Calculated properties

Crystal & Space group & System & Method & Remark & Result & expt. \\
\hline
Au$_5$Ba (10-10) surface & P6/mmm & d$_{slab}$ = 8.0 Å & r²SCAN & - & average distance from each atom to its closest neighbor 2.844 Å; film thickness (nucleus to nucleus) 6.587 Å; minimum nearest-neighbour distance 2.658 Å & - \\
Mo$_2$Ta (110) surface & P4/mmm & d$_{slab}$ = 9.0 Å & HISS & - & E$_{vac}$ − E$_F$ 4.67 eV & - \\
RuSrP$_2$O$_8$ & C2/m & - & PBEsol & - & average DOS within approximately ±0.4 eV of the Fermi level 0.237 states/eV per atom; spin polarization ratio near the Fermi energy -70.94 %; polycrystalline shear modulus in the Voigt-Reuss-Hill approximation 44.26 GPa; E$_{VRH}$ 110.9 GPa; max. atomic spin moment m$_s$ 1.149 Bohr magnetons; ν (Hill average) 0.252 & - \\
InZr$_5$ & Cmmm & - & PBEsol & - & bulk modulus 102 GPa & - \\
Ga$_2$AuMgBa (100) surface & Imm2 & d$_{slab}$ = 11.1 Å & MS2 & doubtful: it includes the strain energy of another functional's geometry & surface energy γ 0.92 J/m2 & - \\
stannite ZnCu$_2$GeS$_4$ & I-42m & vanadium at the Ge position, sublattice concentration 1/4 & r²SCAN & - & substitution energy -1.48 eV & - \\
Cu$_2$Mg$_2$Sc & P-1 & - & PBEsol & doubtful: a reported test of magnetic order or of stability may not show what is said of it & polycrystalline shear modulus in the Voigt-Reuss-Hill approximation 26.88 GPa; E$_{VRH}$ 71.31 GPa & - \\
AlB6P5As2 & Cm & neutral Al-on-P antisite (site 2 of 5), 42-atom cell, from the pure elements & PBEsol & - & formation enthalpy 1.77 eV & - \\
GaNi$_2$S$_3$ (010) surface & Cc & d$_{slab}$ = 5.4 Å & HSE06 & - & average DOS within approximately ±0.2 eV of the Fermi level 0.604 states/eV per atom & - \\
IrPt2Al3 & Fmmm & Ge substituting for Al (next to 4 Al, 2 Ir and 6 Pt), 1 in 12 & r²SCAN & - & substitution energy 2.22 eV & - \\
α-cristobalite GeO$_2$ & - & - & HSE06 & - & computed widest gap in the density of states around E$_F$ 5.497 eV; computed energy gap between occupied and unoccupied states 5.497 eV & GeO2 (rutile, P42/mnm): band gap = 4.6 eV \\
PdCo$_6$ & R-3m & - & MEAM (force field) & - & polycrystalline shear modulus in the Voigt-Reuss-Hill approximation 90.25 GPa; E$_{VRH}$ 237.1 GPa; second-order elastic constant C$_{11}$ 334.8 GPa; second-order elastic constant C$_{12}$ 150.7 GPa; second-order elastic constant C$_{13}$ 141.2 GPa; second-order elastic constant C$_{33}$ 368.6 GPa & - \\